At the scalar-relativistic r2SCAN level, a pair of neutral N atoms in vacuum (lowest state identified, spin-unrestricted SCF) shows a net number of unpaired spins (0.25 Å apart) of 2, a net number of unpaired spins (0.3 Å apart) of 2, a net number of unpaired spins (0.35 Å apart) of 0.00, a net number of unpaired spins (0.4 Å apart) of 0.00, a net number of unpaired spins (0.45 Å apart) of 0.00 and a net number of unpaired spins (0.5 Å apart) of 0.00.
According to HISS, model 2 of the a-SiO2/a-InGaZnO4 interface with a nearby O vacancy and added F (in the amorphous InGaZnO4, 2.3 Å away from interface 1) (remark: one site in one model; the defect moves or rebonds away from this site; an unsure charge correction; a lower structure may be missing; not checked against measurements) has a binding energy (positive if bound) relative to a free F atom (Fermi level at the VBM of amorphous InGaZnO4) of 0.73 eV, a binding energy (positive if bound) relative to a free F atom (Fermi level at mid-gap of amorphous InGaZnO4) of 2.50 eV and a binding energy (positive if bound) relative to a free F atom (Fermi level at the CBM of amorphous InGaZnO4) of 4.28 eV.
At the RPBE on rescaled r2SCAN geometries level, a free-standing 1.03 nm thick (110) film of PtAl [P213] (18 atomic layers, both faces Al-terminated and cut 0.65 Å above the next Al/Pt layer, 300 K, current along [1-10]) (remark: not checked against measurements) shows a ballistic conductance per width of 5.18 G₀/nm, a ballistic conductance per cross-sectional area of 0.383 ×10¹⁵ S/m², a ratio to the bulk's ballistic conductance per area of 1.69 and a ratio to the bulk's conductivity (at the same constant relaxation time) of 1.39.
According to RPBE on r2SCAN geometries, an Zn atom occupying an Ti site in amorphous TiN (site average) (remark: not checked against measurements; a learned potential made the glass; some hops differ from the host atom's; sites were chosen for an easy hop of the host's atom) has a binding energy to a neighbouring Ti vacancy (positive if they attract) of 0.13 eV.
According to r2SCAN+rVV10, one He atom in amorphous Ga2O3 (at one cell's bottleneck, in a ring of 5 Ga and 5 O atoms, centred 1.52 Å from the nearest atom of the undisturbed glass, closest contact He to O 1.98 Å) (remark: a learned potential made the glass) has a length of the hop over the barrier of 3.0 Å, a largest net move of an atom of the glass in the hop over the barrier of 0.2 Å, a barrier of that single hop from its shallower side (at coarser settings) of 0.52 eV and a barrier of that single hop from its deeper side (at coarser settings) of 0.84 eV.
At the PBE0-D3(BJ) on r2SCAN+rVV10 geometries level, the reaction Si-N + H2O → Si-OH + H-N of one molecule with one Si-N bond in Si-rich hydrogenated amorphous silicon nitride (a-SiN:H, 13 at.% H, Si52N56H16 supercell) (at one 1.81 Å bond picked for a low product, with the attacked Si bonded to 1 H, 2 N and 1 Si, and the leaving N to 3 Si at angles of 107° and 133° to the bond) (remark: not checked against measurements; the glass is a bond-switching model; includes a lasting rearrangement of the glass) shows an energy of the molecule beside the bond before it reacts (relative to the free gas and the empty glass) of -0.46 eV.
According to r2SCAN-D4//ωB97X-D3(BJ), the gas-phase dissociative electron attachment e⁻ + SnF4(OMe2) → SnF3(OMe2) + F⁻ (remark: not checked against measurements) has a thermochemical threshold energy at 0 K of 1.43 eV.
At the r2SCAN meta-GGA level, a single N-for-O substitution in amorphous-phase In2O3 (O site with original O–In bond lengths of 2.06, 2.13, 2.21 and 2.44 Å, EF at the CBM, referenced to ½N2 and ½O2) (remark: a learned potential made the glass; not checked against measurements, and a related check on crystals missed; a single hole may be bound too weakly; one site in one model) shows a formation energy (charge 0) of 4.84 eV.
At the r2SCAN meta-GGA level, a Zn atom (bonded to 4 O; 2.86 Å from the defect) at interstitial H (charge -1; as H on metal; nearest metals Ga at 1.7 Å, Ga at 2.0 Å, Zn at 2.9 Å, Ga at 2.9 Å and Ga at 3.4 Å) in amorphous InGaZnO4 of low density (5.53 g/cm³) (remark: not checked against measurements; a learned potential made the glass; usually not the lowest form at this charge; includes a lasting rearrangement of the glass; without the cell's charged background, about 0.2 eV higher per unit of positive charge; with the core hole its sign may differ) shows an initial-state Zn 1s binding-energy shift (relative to its element's mean in the defect-free film) of -0.25 eV and an initial-state Zn 1s binding-energy shift (relative to the same atom without the defect) of -0.25 eV.
According to ωB97M-V//ωB97X-D3(BJ), gaseous CrS⁻ (anion of: chromium monosulfide) has a ground-state spin multiplicity of 6.
According to r2SCAN+rVV10, the reaction Si-H + NH3 → Si-NH2 + H2 of one molecule with one Si-H bond in hydrogenated amorphous silicon nitride (a-SiN:H, 20 at.% H, Si44N62H26 supercell) (at one 1.48 Å bond picked as typical, with the attacked Si bonded to H at 1.48, N at 1.71, N at 1.75 and N at 1.75 Å, and the leaving H to 1 Si, before the molecule comes) (remark: the glass is a bond-switching model) has a Bader charge of the attacked Si of 2.98 e and a Bader charge of the leaving H of -0.67 e.
According to r2SCAN+rVV10, a parallel-plate capacitor of wurtzite-type Al0.67Sc0.33N(0001) with both Al(111) plates grounded (8 cation planes thick, ordered alloy with zigzag chains of the rarer cation, fcc Al strained to fit the film, abrupt single-domain model, with 1/3 F added for each outermost cation at its top interface, polarized toward the top interface) (remark: not checked against measurements; an electrode reconstructed) has an out-of-plane polarization in the film's middle as a share of the bulk's of 98 %.
At the r2SCAN+rVV10 level, the reaction Si-Si + HCl → Si-Cl + H-Si of one molecule with one Si-Si bond in hydrogenated amorphous silicon carbide (a-SiC:H, 42 at.% H, Si40C44H60 cell) (at one 2.39 Å bond picked as typical, with the attacked Si bonded to 2 C and 2 Si, and the leaving Si to 1 H, 2 C and 1 Si at angles of 98°, 116° and 116° to the bond, with the molecule beside it, before it reacts) (remark: the glass is a bond-switching model) shows a distance from the attacked Si to the leaving Si of 2.38 Å, a distance from the attacked Si to the molecule's Cl of 4.92 Å, a distance from the molecule's Cl to the transferred H of 1.31 Å and a distance from the leaving Si to the transferred H of 5.34 Å.
At the transition-state theory on HSE06-D3(BJ)//r2SCAN+rVV10 level, the reaction O-H* + RuO4 → O-RuO3(OH)* on methyl-functionalized amorphous SiO2 (model of SiOCH) with 2.8 Si-CH3/nm² and 1.4 OH/nm² (supercell area 1.45 nm², p_gas = 10 Pa) (remark: r2SCAN+rVV10 missed its lab check on sticking probabilities; a lower, reacted state exists; its electronic state is in doubt; one patch of a glass that a learned potential made; the product can fall back, so it assumes a further step that takes 1 s; the slab may have a lower form; with estimated vibrations) shows a log10 of the net rate per site in s⁻¹, ignoring competing reactions (150 °C) of -22.1, a log10 of the net rate per site in s⁻¹, ignoring competing reactions (250 °C) of -20.4, a log10 of the net rate per site in s⁻¹, ignoring competing reactions (350 °C) of -19.1 and a log10 of the net rate per site in s⁻¹, ignoring competing reactions (450 °C) of -18.3.
According to RPBE, C impurity at the fcc Cu Σ9 (114)[1-10] symmetric tilt GB (with 0.92 solute atoms per square nanometre) (remark: the same calculation in r2SCAN missed its lab check; a lower structure may exist) has a segregation energy from its most stable site in bulk Cu (negative if bound) (most stable site) of -0.37 eV.
At the r2SCAN+rVV10 level, the reaction F* + SiF3* → SiF4 (ligand's removal by a reducing agent's fragment; following SiF4 → SiF3* + F*; the grafted Si is bonded to three Ru of the surface) on clean (0001) surface of Ru (1.01 nm² slab cell) shows a Si-F distance at the transition state (a bond that the reaction forms) of 2.27 Å, a Si-Ru distance at the transition state (a bond that the reaction breaks, shortest of 3) of 2.83 Å, a Si-Ru distance at the transition state (a bond that the reaction breaks, longest of 3) of 4.37 Å, a F-Ru distance at the transition state (a bond that the reaction breaks, shortest of 4) of 2.02 Å, a F-Ru distance at the transition state (a bond that the reaction breaks, longest of 4) of 3.23 Å and a lower bound on the transition state's imaginary frequency of 155 cm-1.
According to r2SCAN+rVV10//rev-vdW-DF2, the reaction TaCl2* → TaCl* + Cl* on Al-terminated Al3Ta(110) (remark: the same calculation in rev-vdW-DF2 missed its lab check) has an activation barrier from the adsorbed reactant of 0.75 eV.
According to r2SCAN meta-GGA, diffusion of the Cr(Ni)-V(Ni) complex in MnP-type NiSi (path: the lowest for long-range travel along one line) (remark: a rival form or path lies close; not checked against measurements) has a lowest principal value of the saddle's elastic dipole less the ground state's orientation average (positive if it expands the crystal) of -5.2 eV, a middle principal value of the saddle's elastic dipole less the ground state's orientation average (positive if it expands the crystal) of 0.5 eV and a highest principal value of the saddle's elastic dipole less the ground state's orientation average (positive if it expands the crystal) of 17.2 eV.
According to r2SCAN on r2SCAN+rVV10 geometries, the reaction Zr-O + H2 → Zr-H + H-O of one molecule with one Zr-O bond in glassy ZrO2 (single 2.07 Å bond picked for low TS energy, attacked Zr 6-fold coordinated by O, leaving O 3-fold coordinated by Zr with its other bonds at 126° and 129° to this one) (remark: barely checked against measurements; a learned potential made the glass; other bonds change too; probably about 0.2 eV too low, to judge by coupled cluster on molecules; the search is unsure in glasses with a metal; the attacked bond doesn't fully break; a higher saddle may lie on the way) has a transition-state energy (relative to the free gas and the empty glass) of 0.99 eV and an activation barrier (from the molecule's lowest state beside the bond) of 0.38 eV.
At the r2SCAN meta-GGA level, a Ti(B) center in cubic BN (charge +1, atom: N with 3 B at 1.55 Å and 1 Ti at 1.81 Å, 1.8 Å from the defect) shows a Bader charge of N (ground state) of -1.98 e and a change in the Bader charge of N (from the perfect crystal) of 0.21 e.
At the rev-vdW-DF2 level, the reaction Ir(acac)* + O* → Ir(CH3C(O)CC(CH3)O)* + OH* on Ir(111) (acac: acetylacetonate) (remark: this method missed its lab check) shows an activation barrier from the separately adsorbed reactants of 0.93 eV.
According to ωB97X-D3(BJ), gaseous SnCl2(C2H4)⁻ (doublet, in loosely held pieces, anion of: dichloro(ethylene)tin) has a shortest Sn-Cl distance of 2.483 Å and a shortest Sn-C distance of 4.547 Å.
At the HSE06 on r2SCAN geometries (VASP) level, Na_i at a (110) anti-phase boundary (APB) in GaP [F-43m, No. 216] (after a lateral shift from the ideal structure, charge state +1) (remark: not checked against measurements) shows a segregation energy (on the lowest site in the fault, negative if bound) of -0.038 eV and a segregation energy (on the lowest site near the fault, negative if bound) of -0.102 eV.
According to ωB97M-V/C-PCM//B3LYP-D4 with no outer waters and a literature proton hydration energy, [MnO3(OH)]⁻ = [MnO4]²⁻ + H⁺ (aqueous) (remark: the same calculation in ωB97M-V/SMD missed its lab check) has a pKa at 25 °C of 17.7.